Simulation summary

Q: What does WC give for hexagonal ZnSe in P6_3mc (in the ZnS lattice)?
A: The calculated band gap E_g is 1.88 eV.
Experiment gives unstrained ZnSe (phase not stated) a band gap of 2.8 eV (77 K).

Q: What does DFT (PBEsol) give for rhombohedral AlB3N2P2 in R3m (external pressure of 9 GPa)?
A: The a-axis length is 3.000 angstrom, the lattice parameter c is 29.34 angstrom, the crystal density is 3.254 g/cm³, the mean nearest-neighbour (NN) spacing is 1.770 angstrom, the shortest Al nearest-neighbour distance is 1.839 angstrom and the maximum first-shell bond length around aluminum is 1.881 angstrom.